Computed values

We ran HSE06 hybrid DFT on the N_O defect in a-In-Ga-Zn-O with a cation ratio of In:Ga:Zn = 1:1:4 (site: O, original neighbors: Zn 1.87 Å, Zn 1.92 Å, Zn 1.93 Å, In 2.24 Å, Fermi level: CBM, reference states: ½N2 and ½O2) (remark: a learned potential made the glass; not checked against measurements, and a related check on crystals missed; a single hole may be bound too weakly; one site in one model) and found that its formation energy (charge 0) is 4.89 eV. When the cleavage of the Ge–H bond in the germanium cluster model Ge(GeH3)(OH)2–H by HF in aqueous solution (3 extra explicit H2O, [etchant] = 1 M, associative pathway) is calculated with ωB97M-V/SMD//B3LYP-D4 (remark: this method missed its lab check; the change with temperature is unreliable; ωB97M-V's barriers for Ge and SiGe are far above those from measured etch rates), the Gibbs energy barrier at 80 °C (largest rise from the reactants or any minimum reached first) is 129.8 kJ/mol and the log10 of the Eyring rate per bond in s⁻¹ (80 °C, 1 mol/L of etchant) is -6.3.